First-principles data

film of a-B0.7Mg0.3O1.35 on GaN; dielectric-dependent PBE0 (remark: a learned potential made the glass); theoretical dielectric film band gap (Eg) 8.839 eV
film of a-Hf0.9Er0.1O1.95 on 4H-SiC; dielectric-dependent PBE0 (remark: a learned potential made the glass; 4f levels left out); theoretical dielectric film band gap (Eg) 6.081 eV